r2SCAN meta-GGA gives the (100) face of SrScP in P4/nmm (22.9 Å thick film) a work function of 3.15 eV.
AM05 predicts that the (110) face of Au₈Ag₃In₂ in Cmmm (21.0 Å thick film) has a work function of 4.39 eV.
DFT (PBEsol) predicts that the (110) face of Sc₄ZrZn in P4/mmm (6.8 Å thick film) has a work function of 3.29 eV.
DFT (PBEsol) predicts that the (101) face of BaLa₂O₂ in I4/mmm (4.1 Å thick film) has a work function of 2.25 eV.
HSE06 hybrid DFT gives the (100) surface of CaAuInGa in C2/m (15.6 Å film) a work function of 3.21 eV.
HISS gives the (101) surface of WMo6 in I4/mmm (9.3 Å film) a work function of 3.64 eV.
HSE06 hybrid DFT predicts that a (101) film of Ta2Al (about 10 Å thick, with B for the outermost Al) has a work function of 3.57 eV.
HISS+SOC gives the (100) face of NiBi₄ in P4/nbm (13.0 Å thick film) a work function of 3.90 eV.
TM predicts that the (100) face of ordered In₀.₂Ga₀.₈As₀.₄Sb₀.₆ in I4̄m2 (6.4 Å thick film) (remark: doubtful) has a work function of 4.60 eV.
DFT (PBEsol) predicts that a (110) film of TiRuRhZn (thickness of about 8 Å, with substitution of the outermost Rh by Ni) has a work function of 4.53 eV.
r2SCAN meta-GGA gives the (100) face of Rh₄Ni₅ in I4/mmm (15.5 Å thick film) a work function of 4.30 eV.
v2-sregTM gives the (110) face of CaCuO₂ in Cmmm (18.9 Å thick film) a work function of 5.70 eV.
DFT-LDA gives a (001) film of NiBiSe (thickness of about 9 Å, with substitution of the outermost Bi by In) a work function of 4.43 eV.
vdW-DF-cx gives the (110) face of ScNiSn in F4̄3m (8.6 Å thick film) a work function of 3.83 eV.
DFT (PBEsol) gives the (100) face of Sr₂CoTcO₆ in I4/m (8.2 Å thick film) (remark: not the ground state) a work function of 4.50 eV.
r2SCAN meta-GGA gives a (110) film of LaCu2SnSb (about 9 Å thick ({100} on the underlying tetragonal axes)) a work function of 3.91 eV.
DFT (PBEsol) predicts that the (100) face of Fe₁₀Si in C2/m (14.9 Å thick film) has a work function of 4.14 eV.
HSE06 hybrid DFT gives the (001) face of Y₂HfP₃ in I4/mmm (16.3 Å thick film) a work function of 2.93 eV.
DFT-LDA predicts that the (110) surface of Y5Bi4Se in I4/m (20.6 Å film) has a work function of 3.75 eV.
HSE06 hybrid DFT predicts that the (110) face of ScTiPd₂ in P4/mmm (4.5 Å thick film) has a work function of 3.65 eV.
r2SCAN meta-GGA gives the (110) face of Mo₂IrCo in P4/mmm (5.7 Å thick film) a work function of 4.51 eV.
r2SCAN meta-GGA gives the (110) face of Cr₄Rh₄Ni₅ in I4/m (19.4 Å thick film) a work function of 4.23 eV.
DFT (PBEsol) gives the (111) face of L12 ZrPt₃ (4.6 Å thick film) a work function of 5.13 eV.
HSE06 hybrid DFT gives the (001) face of Au₃Sn₂Ge₂ in C2/m (18.7 Å thick film) a work function of 4.47 eV.
HSE06 hybrid DFT predicts that the (10-10) surface of ScS in P63/mmc (6.1 Å film) has a work function of 3.50 eV.
HSE06 hybrid DFT predicts that the (100) face of TaFePt₂ in I4/mmm (7.7 Å thick film) (remark: doubtful) has a work function of 4.91 eV.
HSE06 hybrid DFT predicts that a (110) film of RhCu4Al5 (about 9 Å thick ({310} on the underlying cubic axes), with Co for the outermost Cu) (remark: doubtful) has a work function of 4.13 eV.
HSE06 hybrid DFT gives the (110) face of TiNiAg in I4mm (11.2 Å thick film) a work function of 4.45 eV.
DFT (PBEsol) predicts that the (010) face of PtSn4-type IrSn₄ (17.2 Å thick film) has a work function of 4.27 eV.
HISS gives the (100) face of AuAg₂In in I4̄m2 (8.3 Å thick film) a work function of 4.27 eV.
DFT (PBEsol) predicts that the (010) face of Fe₅Zn in Cmmm (5.9 Å thick film) has a work function of 5.01 eV.
DFT (PBEsol) predicts that the (100) surface of NbNiSi2 in P4/nmm (5.3 Å film) has a work function of 4.67 eV.